With DFT-PBEsol, we obtain for the band of the Si-O stretch of OH bonded to Si (mixed with the bend of OH bonded to Si; motion of the slab's own bonds; the 3rd highest in wavenumber of 3 such; one mode per cell) at the reacting site after the step O-HfBr3* + H → O-HfBr2* + HBr (earlier: HfBr4 binds at O-H and loses Br as HBr) on α-cristobalite SiO2(101) with 4.9 single silanols per nm² (1.6 nm² cell) (remark: not checked against measurements; the product may have lower forms; less sure, as it couples to atoms that were held) an IR intensity per cell from the dynamic dipole normal to the surface of 22 km/mol.